Relaxed structures from a DFT study of these cases:
- the reaction HfI3* + F* + HI(g) → HfI4* + HF(g) at a top Hf atom (originally bonded to 6 F) on amorphous HfOF2
- the reaction HfI4* → Hf vacancy + HfI4(g) at a top Hf atom (originally bonded to 6 F) on amorphous HfOF2
- the reaction Hf* + 4 F* → Hf vacancy + HfF4(g) at a top Hf atom (originally bonded to 6 F) on amorphous HfOF2
- the reaction Hf* + 4 F* + 4 HI(g) → Hf vacancy + HfI4(g) + 4 HF(g) at a top Hf atom (originally bonded to 6 F) on amorphous HfOF2
- the reaction HfI3* + F* + SiI4(g) → HfI4* + SiFI3(g) at a top Hf atom (originally bonded to 6 F) on amorphous HfOF2
- the reaction Hf* + 4 F* + 4 SiI4(g) → Hf vacancy + HfI4(g) + 4 SiFI3(g) at a top Hf atom (originally bonded to 6 F) on amorphous HfOF2
- a top Hf atom (originally bonded to 6 F) carrying 3 I (the surface has 3 F fewer) on amorphous HfOF2
- a top Hf atom (originally bonded to 6 F) carrying 4 I (the surface has 4 F fewer) on amorphous HfOF2

They can include metastable forms and reference structures, such as a clean host or a free molecule. Learned potentials proposed many of the starting structures, and made any amorphous part.

A slab (F48Hf26I4O26), relaxed in r2SCAN+rVV10 with the first 36 atoms held:
104
Lattice="11.8 0 0 0 11.8 0 0 0 32.5" pbc="T T F"
F 8.302 3.018 6
F 3.425 2.494 6.614
F 1.346 1.052 7.099
F 0.21 4.776 7.08
F 6.943 0.965 7.198
F 10.165 1.207 7.404
F 5.303 10.45 7.397
O 11.278 10.572 7.471
O 2.032 9.123 7.688
Hf 8.49 2.426 7.787
F 11.496 7.227 7.981
Hf 2.991 1.745 8.289
F 5.58 5.36 8.307
F 3.144 11.524 8.331
F 10.253 3.521 8.374
Hf 11.736 0.439 8.486
Hf 0.27 9.194 8.462
Hf 3.799 9.376 8.499
O 4.122 7.472 8.623
O 7.626 3.801 8.783
Hf 11.379 5.32 8.775
F 4.939 1.356 8.904
F 7.758 10.149 8.856
Hf 6.371 11.631 8.862
F 3.465 3.66 9.016
F 1.748 5.72 8.99
F 9.46 5.774 9.131
O 8.056 1.02 9.328
O 1.35 1.747 9.431
Hf 3.831 5.732 9.371
F 10.28 8.85 9.618
Hf 7.201 5.455 9.745
O 7.505 7.398 9.68
O 0.691 10.729 9.743
O 5.174 10.18 9.813
O 10.751 1.074 10.111
F 0.065 4.164 10.302
F 2.79 9.303 10.315
Hf 8.438 8.891 10.444
F 11.415 6.576 10.575
O 5.393 5.458 10.715
F 6.308 0.15 10.91
F 9.17 10.894 11.009
Hf 8.943 1.113 11.13
Hf 0.344 2.307 11.169
F 3.142 6.33 11.188
F 3.421 11.584 11.229
F 7.233 2.486 11.38
F 9.845 2.879 11.431
O 2.157 3.134 11.566
F 8.016 5.116 11.563
F 4.848 8.144 11.678
O 7.06 9.554 11.741
Hf 1.539 10.488 11.719
O 0.535 8.78 11.821
Hf 5.061 10.328 11.863
F 4.657 2.513 12.011
O 0.898 0.623 12.107
O 9.223 8.149 12.179
Hf 4.873 6.216 12.543
Hf 11.208 7.307 12.474
F 7.796 0.71 12.907
F 10.224 0.696 12.908
O 3.252 9.908 12.977
F 5.316 0.279 13.128
O 0.002 2.867 13.125
F 6.082 4.353 13.09
O 10.091 5.541 13.143
O 6.734 6.793 13.13
Hf 6.321 2.14 13.17
Hf 2.985 3.06 13.237
O 3.533 4.966 13.422
O 0.749 6.028 13.368
Hf 7.541 8.6 13.465
F 8.075 3.186 13.675
O 0.597 10.682 13.698
Hf 8.118 5.301 13.795
O 5.708 9.494 13.8
Hf 0.074 0.937 14.08
O 4.032 7.258 14.13
F 2.102 1.463 14.27
Hf 11.371 4.47 14.317
F 11.22 8.379 14.291
F 4.686 2.543 14.399
F 8.612 7.215 14.647
F 1.741 3.968 14.709
Hf 2.331 6.16 14.744
Hf 3.919 9.154 14.657
F 8.431 9.98 14.718
O 1.98 8.176 15.152
F 9.589 4.505 15.277
Hf 0.705 9.681 15.334
F 9.897 0.129 15.448
F 11.38 2.47 15.423
F 7.074 5.119 15.387
F 0.392 5.651 15.797
F 2.69 10.423 15.764
F 0.5 11.697 15.925
I 6.809 1.416 16.085
F 3.061 5.676 16.432
Hf 8.513 11.063 16.516
I 6.144 9.277 17.018
I 10.541 9.01 17.34
I 8.754 0.1 19.08

A slab (F48Hf26I4O26), relaxed in r2SCAN+rVV10 with the first 36 atoms held:
104
Lattice="11.8 0 0 0 11.8 0 0 0 32.5" pbc="T T F"
F 8.302 3.018 6
F 3.425 2.494 6.614
F 1.346 1.052 7.099
F 0.21 4.776 7.08
F 6.943 0.965 7.198
F 10.165 1.207 7.404
F 5.303 10.45 7.397
O 11.278 10.572 7.471
O 2.032 9.123 7.688
Hf 8.49 2.426 7.787
F 11.496 7.227 7.981
Hf 2.991 1.745 8.289
F 5.58 5.36 8.307
F 3.144 11.524 8.331
F 10.253 3.521 8.374
Hf 11.736 0.439 8.486
Hf 0.27 9.194 8.462
Hf 3.799 9.376 8.499
O 4.122 7.472 8.623
O 7.626 3.801 8.783
Hf 11.379 5.32 8.775
F 4.939 1.356 8.904
F 7.758 10.149 8.856
Hf 6.371 11.631 8.862
F 3.465 3.66 9.016
F 1.748 5.72 8.99
F 9.46 5.774 9.131
O 8.056 1.02 9.328
O 1.35 1.747 9.431
Hf 3.831 5.732 9.371
F 10.28 8.85 9.618
Hf 7.201 5.455 9.745
O 7.505 7.398 9.68
O 0.691 10.729 9.743
O 5.174 10.18 9.813
O 10.751 1.074 10.111
F 0.094 4.171 10.306
F 2.776 9.313 10.317
Hf 8.438 8.89 10.449
F 11.442 6.603 10.583
O 5.393 5.448 10.713
F 6.299 0.151 10.902
F 9.168 10.894 10.992
Hf 8.932 1.116 11.119
Hf 0.331 2.307 11.165
F 3.14 6.309 11.192
F 3.412 11.597 11.242
F 7.232 2.481 11.389
F 9.827 2.892 11.378
O 2.149 3.05 11.642
F 8.019 5.116 11.561
F 4.852 8.131 11.671
O 7.059 9.55 11.746
Hf 1.548 10.5 11.741
O 0.507 8.85 11.893
Hf 5.063 10.323 11.863
F 4.686 2.505 12.045
O 0.811 0.581 12.11
O 9.222 8.144 12.178
Hf 4.88 6.2 12.547
Hf 11.198 7.323 12.493
F 7.781 0.67 12.871
F 10.159 0.692 12.913
O 3.246 9.884 12.958
F 5.312 0.267 13.127
O 11.707 2.864 13.108
F 6.104 4.341 13.107
O 10.097 5.556 13.135
O 6.734 6.79 13.134
Hf 6.355 2.116 13.198
Hf 3.038 3.02 13.285
O 3.553 4.933 13.43
O 0.755 6.04 13.379
Hf 7.537 8.612 13.482
F 8.108 3.178 13.661
Hf 8.12 5.301 13.788
O 5.704 9.501 13.793
Hf 0.009 0.943 14.045
O 0.685 10.79 13.972
O 4.018 7.238 14.106
F 2.053 1.463 14.28
Hf 11.381 4.484 14.295
F 11.233 8.379 14.293
F 4.741 2.492 14.454
F 8.623 7.21 14.626
Hf 3.914 9.143 14.642
F 8.556 10.053 14.559
F 1.724 3.943 14.673
Hf 2.35 6.135 14.763
F 9.617 4.489 15.267
O 2.036 8.125 15.269
F 11.428 2.388 15.449
F 7.103 5.108 15.392
F 10.308 11.705 15.441
Hf 0.71 9.592 15.502
F 2.8 10.423 15.739
F 0.417 5.62 15.808
I 7.052 1.274 16.029
F 3.121 5.563 16.401
Hf 8.783 10.883 16.49
I 6.372 9.167 16.934
F 0.598 10.956 16.85
I 10.296 8.532 17.236
I 9.186 0.088 18.95

A slab (F48Hf26I4O26), relaxed in r2SCAN+rVV10 with the first 36 atoms held:
104
Lattice="11.8 0 0 0 11.8 0 0 0 32.5" pbc="T T F"
F 8.302 3.018 6
F 3.425 2.494 6.614
F 1.346 1.052 7.099
F 0.21 4.776 7.08
F 6.943 0.965 7.198
F 10.165 1.207 7.404
F 5.303 10.45 7.397
O 11.278 10.572 7.471
O 2.032 9.123 7.688
Hf 8.49 2.426 7.787
F 11.496 7.227 7.981
Hf 2.991 1.745 8.289
F 5.58 5.36 8.307
F 3.144 11.524 8.331
F 10.253 3.521 8.374
Hf 11.736 0.439 8.486
Hf 0.27 9.194 8.462
Hf 3.799 9.376 8.499
O 4.122 7.472 8.623
O 7.626 3.801 8.783
Hf 11.379 5.32 8.775
F 4.939 1.356 8.904
F 7.758 10.149 8.856
Hf 6.371 11.631 8.862
F 3.465 3.66 9.016
F 1.748 5.72 8.99
F 9.46 5.774 9.131
O 8.056 1.02 9.328
O 1.35 1.747 9.431
Hf 3.831 5.732 9.371
F 10.28 8.85 9.618
Hf 7.201 5.455 9.745
O 7.505 7.398 9.68
O 0.691 10.729 9.743
O 5.174 10.18 9.813
O 10.751 1.074 10.111
F 0.09 4.147 10.307
F 2.741 9.263 10.291
Hf 8.422 8.895 10.466
F 11.47 6.645 10.577
O 5.382 5.481 10.723
F 6.305 0.159 10.896
F 9.185 10.889 11.007
Hf 8.932 1.103 11.135
F 3.428 11.628 11.117
Hf 0.356 2.294 11.198
F 3.106 6.33 11.172
F 7.255 2.472 11.433
F 9.842 2.861 11.426
F 8.01 5.105 11.557
Hf 1.587 10.508 11.62
O 2.178 3 11.677
F 4.798 8.183 11.656
O 7.039 9.564 11.759
Hf 5.061 10.375 11.869
O 0.465 8.964 12.018
F 4.722 2.54 12.091
O 0.828 0.514 12.171
O 9.187 8.15 12.179
Hf 4.826 6.28 12.548
Hf 11.146 7.372 12.486
F 7.795 0.64 12.866
O 3.186 10.018 12.914
F 10.189 0.684 13.038
F 5.298 0.303 13.111
O 11.741 2.922 13.113
F 6.138 4.323 13.132
O 10.083 5.579 13.087
O 6.687 6.787 13.131
Hf 6.386 2.11 13.258
Hf 3.091 3.075 13.319
O 0.737 6.11 13.35
O 3.543 4.995 13.443
Hf 7.445 8.616 13.514
F 8.115 3.141 13.751
Hf 8.094 5.295 13.788
O 5.623 9.539 13.771
Hf 0.097 0.971 14.084
O 3.931 7.324 14.079
Hf 11.386 4.559 14.244
F 2.118 1.525 14.293
F 11.028 8.305 14.341
F 4.789 2.511 14.509
F 8.592 7.177 14.583
Hf 3.781 9.281 14.64
O 0.572 10.937 14.59
F 1.717 4.016 14.677
F 8.483 9.913 14.705
Hf 2.309 6.257 14.754
F 9.639 4.52 15.239
O 1.904 8.297 15.227
F 7.112 5.104 15.408
F 11.385 2.274 15.497
F 0.381 5.714 15.776
Hf 0.327 9.422 15.777
F 3.446 10.658 15.926
I 7.107 0.913 16.058
F 10.313 10.854 16.218
F 3.067 5.719 16.406
I 6.234 8.486 16.752
Hf 8.493 10.288 16.813
I 10.072 7.954 17.444
F 1.002 10.02 17.433
I 8.371 11.122 19.356

A slab (F48Hf26I4O26), relaxed in r2SCAN+rVV10 with the first 36 atoms held:
104
Lattice="11.8 0 0 0 11.8 0 0 0 32.5" pbc="T T F"
F 8.302 3.018 6
F 3.425 2.494 6.614
F 1.346 1.052 7.099
F 0.21 4.776 7.08
F 6.943 0.965 7.198
F 10.165 1.207 7.404
F 5.303 10.45 7.397
O 11.278 10.572 7.471
O 2.032 9.123 7.688
Hf 8.49 2.426 7.787
F 11.496 7.227 7.981
Hf 2.991 1.745 8.289
F 5.58 5.36 8.307
F 3.144 11.524 8.331
F 10.253 3.521 8.374
Hf 11.736 0.439 8.486
Hf 0.27 9.194 8.462
Hf 3.799 9.376 8.499
O 4.122 7.472 8.623
O 7.626 3.801 8.783
Hf 11.379 5.32 8.775
F 4.939 1.356 8.904
F 7.758 10.149 8.856
Hf 6.371 11.631 8.862
F 3.465 3.66 9.016
F 1.748 5.72 8.99
F 9.46 5.774 9.131
O 8.056 1.02 9.328
O 1.35 1.747 9.431
Hf 3.831 5.732 9.371
F 10.28 8.85 9.618
Hf 7.201 5.455 9.745
O 7.505 7.398 9.68
O 0.691 10.729 9.743
O 5.174 10.18 9.813
O 10.751 1.074 10.111
F 0.094 4.172 10.305
F 2.778 9.313 10.317
Hf 8.438 8.89 10.45
F 11.442 6.602 10.582
O 5.393 5.447 10.713
F 6.3 0.151 10.903
F 9.167 10.894 10.991
Hf 8.932 1.116 11.119
Hf 0.33 2.307 11.165
F 3.141 6.31 11.192
F 3.413 11.596 11.244
F 7.232 2.481 11.389
F 9.827 2.893 11.379
O 2.147 3.052 11.642
F 8.019 5.116 11.561
F 4.854 8.131 11.673
O 7.059 9.549 11.747
Hf 1.547 10.5 11.743
O 0.509 8.847 11.889
Hf 5.064 10.322 11.862
F 4.685 2.504 12.044
O 0.813 0.583 12.109
O 9.223 8.142 12.178
Hf 4.882 6.199 12.547
Hf 11.198 7.323 12.492
F 7.783 0.67 12.872
F 10.162 0.691 12.909
O 3.246 9.88 12.957
F 5.312 0.267 13.126
O 11.706 2.861 13.11
F 6.103 4.342 13.106
O 10.097 5.555 13.135
O 6.736 6.79 13.134
Hf 6.354 2.115 13.196
Hf 3.038 3.019 13.283
O 3.553 4.933 13.428
O 0.755 6.039 13.378
Hf 7.538 8.611 13.484
F 8.105 3.176 13.664
Hf 8.121 5.3 13.788
O 5.705 9.502 13.794
Hf 0.011 0.943 14.046
O 0.687 10.785 13.958
O 4.022 7.235 14.109
F 2.055 1.462 14.279
Hf 11.382 4.484 14.294
F 11.235 8.382 14.292
F 4.743 2.494 14.453
F 8.626 7.209 14.627
Hf 3.915 9.14 14.639
F 8.563 10.051 14.556
F 1.724 3.942 14.671
Hf 2.35 6.133 14.761
F 9.617 4.488 15.267
O 2.036 8.124 15.262
F 7.103 5.108 15.392
F 10.299 11.716 15.428
F 11.433 2.386 15.45
Hf 0.713 9.596 15.494
F 2.801 10.416 15.743
F 0.417 5.619 15.808
I 7.039 1.264 16.028
F 3.118 5.561 16.401
Hf 8.785 10.887 16.485
F 0.591 11 16.804
I 6.392 9.151 16.927
I 10.316 8.545 17.241
I 9.188 0.098 18.943
